Calculated properties

HSE06 on r2SCAN geometries predicts that an O atom (bonded to 1 In, 1 Ga and 2 Zn; 2.93 Å from the defect) at an O vacancy (charge +2; the missing O was bonded to 1 In, 1 Ga and 2 Zn; nearest metals Zn at 2.6 Å, In at 2.6 Å, Ga at 2.7 Å, Zn at 2.8 Å and Ga at 3.2 Å) in amorphous In-Ga-Zn oxide (In:Ga:Zn = 1:1:4) (remark: such values missed their lab check; a learned potential made the glass; the sign means little, as η is near 1) has a ¹⁷O quadrupole coupling C_Q (eQV_zz/h) of 4.23 MHz.
harmonic transition-state theory on optB88-vdW//rev-vdW-DF2 gives the reaction Ti(CH3NCH2)(N(CH3)2)2(Cp)* → Ti(N(CH3)2)2(Cp)* + CH3NCH2* on Si-terminated TiSi(210) (axes b < c < a) (remark: the same calculation in rev-vdW-DF2 missed its lab check on barriers; the barrier may be too low, as DFT didn't follow the whole path) a base-10 logarithm of the forward reaction rate constant in s⁻¹ at 200 °C of 11.1, a base-10 logarithm of the forward reaction rate constant in s⁻¹ at 300 °C of 11.4, a base-10 logarithm of the forward reaction rate constant in s⁻¹ at 400 °C of 11.6 and a log10 of the reverse rate coefficient in s⁻¹ per surface site at 300 °C, for unit coverages of the reacting species of 0.8.
r2SCAN+rVV10 predicts that the reaction PH3(g) → PH2* + H* (dissociative adsorption) at two neighbouring top atoms (bare C and bare C) on diamond (111) (H-terminated apart from the reacting site) (in-plane supercell area 0.88 nm²) (remark: its electronic state is in doubt) has a Bader net atomic charge on the reacting P atom, transition state of 1.25 e and a Bader net atomic charge on the reacting H atom, transition state of -0.28 e.
HSE06 gives Ni on the Ti site (Ni_Ti) in anatase TiO₂ (I4₁/amd, No. 141) (charge -1, spin 1/2, about D2d symmetry, nucleus: Ni with 6 O at 1.85 to 1.99 Å, part of the defect and with the most spin) (remark: transition-metal guests' couplings missed their lab check; much of the isotropic part may be the PAW potential's error; the orbital term is left out, and may be large) a smallest-magnitude principal value of the ⁶¹Ni hyperfine tensor of -0.54 MHz, a principal component of A(⁶¹Ni) with the second-largest absolute value of -0.54 MHz, a ⁶¹Ni principal hyperfine coupling constant (largest in magnitude) of 230 MHz and a core-polarization component of the isotropic ⁶¹Ni HFCC of 93.5 MHz.
r2SCAN+rVV10 predicts that a shorted capacitor of wurtzite Al0.67Sc0.33N (0001) between Pt(111) electrodes (8 cation planes thick, ordered alloy with zigzag chains of the rarer cation, fcc Pt strained to fit the film, abrupt single-domain model, polarized from bottom to top, with one N moved from the film's outermost layer into the electrode at the top interface, one per 55 Å², neutral cell, planes counted from the interface that the polarization points away from) (remark: not checked against measurements) has a DOS at the Fermi level in cation layer 1 of 0.019 per eV per cation, a DOS at the Fermi level in cation layer 2 of 0.0037 per eV per cation, a DOS at the Fermi level in cation layer 3 of 0.00040 per eV per cation, a DOS at the Fermi level in cation layer 4 of 0.00010 per eV per cation, a DOS at the Fermi level in cation layer 5 of 0.00021 per eV per cation and a DOS at the Fermi level in cation layer 6 of 0.00079 per eV per cation.
HSE06 on r2SCAN geometries gives wurtzite CdS, space group P6₃mc (No. 186), doped with Br at 2.78% of the S sites (5.5×10^20 cm^-3) (neutral dopants in a periodic supercell, lattice constants fixed at the undoped r2SCAN+rVV10 values, without SOC) (remark: this method missed its lab check) an optical effective mass for E ∥ c (pure host, rigid bands, equal electron count) of 0.338 m0 and a m*_opt ⊥ c (undoped host, rigid bands, same n) of 0.370 m0.
r2SCAN with a full core hole gives an O atom (of a hydroxyl; neighbours Zn at 1.95 Å (which has 5 O), In at 2.10 Å (6 O); H at 0.983 Å; 0.98 Å from the defect) at interstitial H (charge +1; as a hydroxyl; nearest metals Zn at 2.3 Å, In at 2.6 Å, Ga at 2.8 Å, Zn at 2.9 Å and Ga at 2.9 Å) in amorphous 1:3:2 indium-gallium-zinc oxide (remark: such values missed their lab check; a learned potential made the glass; includes a lasting rearrangement of the glass) a defect-induced shift of the same atom's O K-edge onset of 1.88 eV and an O K-edge absorption centroid shift relative to the same atom without the defect of 0.66 eV.
PBEsol on rescaled r2SCAN geometries predicts that an isolated 0.57 nm thick (001) slab of tetragonal TaP (I4₁md, No. 109) (thickness: 4 atomic layers, termination: asymmetric (Ta on top), top-side adsorbate: ordered N at 9 atoms/nm², temperature: 300 K, transport axis: in-plane <100> with the lower conductance) (remark: not checked against measurements; for the clean film: functionals differ widely on its moments) has a fraction of the adsorbate-free film's ballistic conductance along the same lattice direction of 0.953.
PBEsol on r2SCAN geometries gives Zr on the Al site (Zr_Al) in cubic Al₃Sc (Pm3̄m, No. 221) (rich limits from the elemental reference phases or the onset of spontaneous vacancy formation, neglecting secondary compound phases) (remark: not checked against measurements) a Zr impurity formation energy in the Al-rich limit, referenced to bulk Zr of 1.11 eV and a Zr impurity formation energy in the Sc-rich limit, referenced to bulk Zr of 0.48 eV.
PBEsol ΔSCF on r2SCAN+rVV10 geometries gives an N atom (bonded to 2 C and Si) of intact adsorbed SiH(NMe2)3 on fluorinated monoclinic HfO2(-111), with 18.3 F per nm² (coverage 0.76 per nm²) (remark: not checked against measurements; the surface is metastable, as it has a lower form; a bond of the surface opens) a ΔEB(N 1s) relative to gas-phase 3DMAS (N bound to 2 C and Si) of 2.83 eV.
DD-RSH-CAM predicts that an Ar interstitial (Arᵢ) in alpha-BeO (remark: the carriers may be the host's own; a lower state may be missing; the host's gap may be too wide; this method missed its lab check) has a transition level (0/2−) above Ev of 9.36 eV, a transition level (0/2−) below Ec of 2.30 eV, a transition level (2−/4−) above Ev of 10.50 eV and a transition level (2−/4−) below Ec of 1.16 eV.
r2SCAN ΔSCF on r2SCAN+rVV10 geometries gives an O atom (in C3H8AlO2; bonded to H and Al; accepting an H bond from O) of the adsorbed product of the step O-AlMe(OiPr)* + H2O → O-Al(OH)(OiPr)* + CH4 (earlier: AlMe2(OiPr) monomer binds at O-H and loses Me as CH4) on (0001) face of hexagonal-phase La₂O₃ after hydroxylation, with OH at an areal density of 10.0 nm⁻² (surface coverage 0.83 nm⁻²) (remark: its lab check passed, but had no case like this; one of several forms of this termination; the surface is metastable, as it has a lower form; the substrate's O line converged slowly; the product may have lower forms) an initial-state contribution to the substrate-referenced oxygen 1s binding-energy shift of 1.40 eV.
r2SCAN+rVV10 gives the reaction Si-C + HCl → Si-Cl + H-C of one molecule with one Si-C bond in hydrogenated amorphous silicon carbide (SiC:H) with 42% H (modelled as Si40C44H60) (at one 1.92 Å bond picked as typical, with the attacked Si bonded to 4 C, and the leaving C to 2 H and 2 Si at angles of 103°, 109° and 120° to the bond, at the transition state) (remark: the glass is a bond-switching model) an imaginary-mode wavenumber with the rest of the host held rigid of 99 cm⁻¹, a leaving-group distance d(Si–C_lg) at the attacked Si of 2.18 Å, a Si–Cl distance (attacked atom to the molecule's Cl) of 3.38 Å, a Cl–H distance (Cl from the molecule, H the transferred atom) of 1.77 Å and a distance between the leaving-group carbon and the transferring hydrogen of 1.20 Å.
r2SCAN gives InGaZnO4 (R3m) with Ce on 11.1% of the Zn sites (1.4×10²¹ cm⁻³) (crystal with Ga and Zn in separate layers, periodic array of neutral dopants, at the undoped r2SCAN lattice, no spin-orbit coupling) (remark: the same calculation in HSE06 missed its lab check) a calculated doped-minus-undoped band gap difference using the host-like band edges of 0.216 eV.
r2SCAN+rVV10 gives the band of the O-H stretch of OH bonded to three Al (one mode per cell) at the reacting site after the step O-H* + HfCl4 → O-HfCl3* + HCl on hydroxylated α-Al2O3(1-102), with 4.1 terminal OH and 4.1 bridging OH per nm² (1.2 nm² cell) (remark: the product may have lower forms) an average length of the bonds undergoing the stretching vibration of 0.964 Å and a Cartesian spring constant between the bonded atoms along the internuclear axis of 47.9 eV/Å².
DD-r2SCAN predicts that a complex of Si on the B site and a vacant B site (Si_B–Va_B) in c-BN (most stable configuration of each charge state) (remark: not checked against measurements) has a lowest eigenvalue of the elastic dipole tensor in charge state -1, with the Fermi level at the VBM (positive for lattice expansion) of 12.8 eV, an intermediate principal component of the defect elastic dipole in charge state -1, Fermi energy at the valence-band maximum, positive for a defect that expands the host of 24.4 eV and a highest principal component of the elastic dipole tensor, P_max (charge state -1, Fermi level at the valence band maximum, positive for expansion of the host) of 25.3 eV.
LDA gives indium-doped TiO₂ anatase with interstitial hydrogen (1 In in place of Ti and 1 H_int in 16 formula units) (lowest-energy ordering found, zero-stress cell, space group Pm, a and b of the ideal anatase cell chosen so that a ≤ b, single domain at 0 K under fixed strain) (remark: the same calculation in r2SCAN+rVV10 missed its lab check; the cell is polar, so this may be a frozen ferroelectric's response) a differential permittivity along a averaged over fields from −1 to +1 MV/cm of 62.0, an a-axis polarisation induced by a field of 1 MV/cm in the less polarisable sense of 5.23 μC/cm², an energy storage density at 1 MV/cm along the a axis, in the stiffer sense of 2.46 J/cm³, an a-axis polarisation induced by a field of 1 MV/cm in the more polarisable sense of 5.58 μC/cm² and an energy-storage density W at E = 1 MV/cm (E ∥ a, softer sense) of 2.63 J/cm³.
a mean-field microkinetic model on optB88-vdW//rev-vdW-DF2 (worse than guessing on published processes) gives thermal ALD of platinum films on Pt(111) from PtF₆, with HCOOH as the second reactant (doses: 10 Pa for 2 s then 100 Pa for 10 s, with 5 s purges) (remark: this model missed its lab check; no growth of Pt; that may be false, as this functional puts deposition too far uphill) a net growth per cycle (GPC) of Pt at 200 °C of 0.00 atoms/nm².
HSE06 on r2SCAN geometries gives an O atom (bonded to 1 In, 1 Ga and 2 Zn; 2.59 Å from the defect) at an O vacancy with one H 3.2 Å away (charge -1; as H on metal; the missing O was bonded to 1 In, 1 Ga and 1 Zn; the metals nearest to the vacant site are In at 1.7 Å, In at 2.0 Å, In at 2.3 Å, Zn at 2.3 Å and Zn at 3.7 Å) in amorphous 5:1:6 indium-gallium-zinc oxide (remark: such values missed their lab check; a learned potential made the glass; the structure isn't a minimum in HSE06; metals trap two of the electrons, and in HSE06 such forms are almost never as stable as charge +1; the sign means little, as η is near 1) a ¹⁷O quadrupole coupling C_Q (eQV_zz/h) of 2.58 MHz.
transition-state theory on rev-vdW-DF2//r2SCAN+rVV10 gives the ligand transfer F* + SiCl2(CH3)2 → Cl* + SiFCl(CH3)2, which hands Cl to a top Zr atom (originally bonded to 6 F) on amorphous ZrF₄ (1.39 nm² slab cell) (remark: r2SCAN+rVV10 missed its lab check on barriers; one site of one small amorphous model) a log10 of the rate of passing over the activation barrier in s⁻¹ per available site, gas reactant at 1 Torr, 150 °C of -3.5, a log10 of the rate of passing over the activation barrier in s⁻¹ per available site, gas reactant at 1 Torr, 250 °C of -2.8, a log10 of the rate of passing over the activation barrier in s⁻¹ per available site, gas reactant at 1 Torr, 350 °C of -2.3, a log10 of the first-order rate constant in s⁻¹ for reaction of the adsorbed reactant at 150 °C of 4.6, a log10 of the first-order rate constant in s⁻¹ for reaction of the adsorbed reactant at 250 °C of 6.1 and a log10 of the first-order rate constant in s⁻¹ for reaction of the adsorbed reactant at 350 °C of 7.1.
r2SCAN+rVV10 predicts that an N atom (in C10H24N3O3W; bonded to C and W; one of 2 alike) of the adsorbed product of the step O-W(NtBu)2(NMe2)* + O3 → O-W(NtBu)2(NMeCH2-OOOH)* (earlier: W(NtBu)2(NMe2)2 binds at O-H and loses NMe2 as HNMe2) on α-cristobalite SiO2(101) with 4.9 single silanols per nm² (coverage 0.61 per nm²) (remark: the product may have lower forms) has an internuclear distance of the nitrogen-carbon bond of 1.44 Å, an internuclear distance of the nitrogen-tungsten bond of 1.74 Å and a height above the topmost non-hydrogen atom of the adsorbate-free surface of 2.3 Å.
r2SCAN + T-matrix and Boltzmann transport predicts that C on the O site (C_O) in monoclinic ZrO₂ (O_3c site, defect charge -2, N_def = 1×10²⁰ cm⁻³, scattering by carriers omitted, directional average) (remark: this method missed its lab check on dopants that give free carriers; the defect's scattering is probably a little low; the host's anharmonic force constants fit less well than usual) has a κ_lat(200 K) of 14.2 W/m·K, a κ_lat(400 K) of 7.31 W/m·K and a κ_lat(600 K) of 5.16 W/m·K.
PBEsol on r2SCAN geometries gives B at an W site in a-W₆₄B₂₀N₁₆ (mean value over the sites sampled) (remark: not checked against measurements; a learned potential made the glass; only 1 site gave a value; sites were chosen for an easy hop of the host's atom) a solute–vacancy binding energy for an adjacent W vacancy (positive = attraction) of 0.16 eV and a difference in vacancy-mediated diffusion activation energy from W self-diffusion, taken as barrier difference less vacancy binding energy of 0.17 eV.
ωB97M-V//ωB97X-D3(BJ) predicts that the gas-phase dissociation In(allyl)Me2⁻ → In(allyl)Me + CH3⁻ (remark: not checked against measurements) has a dissociation energy at 0 K of 3.10 eV.
one-shot HSE06 on r2SCAN+rVV10 orbitals and geometries predicts that a freestanding Hf₀.₅Zr₀.₅O₂ membrane with (111) faces and 6 cation layers, derived from the polar oIII polymorph (Pca2_1) (c-axis polar, Hf and Zr planes alternating, (1×2) cell, 2 OH⁻ adsorbed at the positive polar face and 2 H⁺ at the negative polar face, 2 La substituted for Hf and 1 O vacancy in each 91 Å² cell, dopants in the first cation layer of the negative polar face) (remark: not checked against measurements; includes a lasting rearrangement of the host; sensitive to the arrangement of H; the k-mesh can miss a band edge) has an ionization energy at the positive polar face of 7.35 eV, an ionization potential (IP) of the negative polar face of 6.15 eV, an electron affinity E_vac − EC on the side with positive bound polarization charge of 2.10 eV, a χ (P⁻ surface) of 0.91 eV and a calculated Eg (counting any surface states) of 5.25 eV.
LAK on r2SCAN geometries predicts that a Zn atom (bonded to 4 O; 3.51 Å from the defect) at an O vacancy (charge +2; the missing O was bonded to 2 Ga and 1 Zn; nearest metals Ga at 2.3 Å, Zn at 2.3 Å, Ga at 2.4 Å, Ga at 3.1 Å and Ga at 3.4 Å) in amorphous Ga-Zn oxide (Ga:Zn = 2:1) (remark: such values missed their lab check; a learned potential made the glass) has a ⁶⁷Zn quadrupole coupling C_Q (eQV_zz/h) of 13.0 MHz.
LC-ωPBE-D3(BJ)/SMD//B3LYP-D4 predicts that the aqueous cleavage of the In-O bond of In(OH)2(H2O)-OSn(OH)3 (a cluster model of an oxide of In, Ga, Zn or Sn, such as IGZO or ITO) by acid hydrolysis with H3O⁺ (3 more waters included explicitly, 1 mol dm⁻³ etchant, proceeds by hydrolysis) (remark: this method missed its lab check; includes the metal's uptake of water; the metal may hold too few waters; forms with a further bridge, which can be much lower, were left out) has a relative Gibbs energy of the post-reaction complex (25 °C, separated reactants as zero) of -89.9 kJ/mol.
DD-r2SCAN predicts that Rh on the Ga site (Rh_Ga) in zinc-blende GaP (μ_tot(q = 0) = 2 μB, μ_tot(q = -1) = 3 μB, q = 0 in a metastable atomic configuration) (remark: such values missed their lab check) has a 0 K emission peak width (FWHM) for capture of a CBM electron by the 0 charge state of 0.15 eV and an emission FWHM at 0 K for hole capture in charge state -1 of 0.14 eV.
r2SCAN gives a Ga atom (bonded to 4 O; 3.21 Å from the defect) at an O vacancy (charge +2; the missing O was bonded to 1 In and 2 Ga; nearest metals Ga at 2.0 Å, In at 2.6 Å, Zn at 2.8 Å, Ga at 2.8 Å and Ga at 3.2 Å) in low-density amorphous structure of InGaZnO₄ at 5.24 grams per cubic centimetre (remark: such values missed their lab check; a learned potential made the glass; includes a lasting rearrangement of the glass) a ⁷¹Ga quadrupolar coupling constant C_Q of 8.1 MHz and an electric-field-gradient (EFG) asymmetry η of 0.67.
transition-state theory on r2SCAN+rVV10 gives an adsorbed Ta monomer on compressively strained Cu(111) (3%, biaxial) (remark: not checked against measurements; only a scale, as the barrier is under 3 kT) a jump rate per path along the easiest diffusion direction at 25 °C of 3.6e+11 s⁻¹, a jump rate per path along the easiest diffusion direction at 100 °C of 4.8e+11 s⁻¹, a jump rate per path along the easiest diffusion direction at 250 °C of 6.5e+11 s⁻¹ and a jump rate per path along the easiest diffusion direction at 400 °C of 7.7e+11 s⁻¹.
RPBE at r2SCAN's lattice gives a complex of Mg on the Si site and a F interstitial (Mg_Si–Fᵢ) in 4H-SiC (P6₃mc, No. 186) (4H polytype, charge +1, C1 but nearly Cs symmetry, local vibrational mode: the highest of 5, mostly of atoms other than the defect's F and Mg, in a phonon gap) (remark: its lab check passed, but had no case like this; the ground state's spin is unsure) a harmonic frequency of 686 cm⁻¹.
HSE06 on r2SCAN geometries predicts that a Ga atom (bonded to 4 O; 3.28 Å from the defect) at an O vacancy (charge 0; the missing O was bonded to 2 Ga and 1 Zn; nearest metals Ga at 1.2 Å, Ga at 1.6 Å, Zn at 2.5 Å, Ga at 3.1 Å and Ga at 3.3 Å) in a-GaZnO (Ga:Zn = 5:1) (remark: such values missed their lab check; a learned potential made the glass) has a ⁷¹Ga quadrupolar coupling constant C_Q of 17.6 MHz.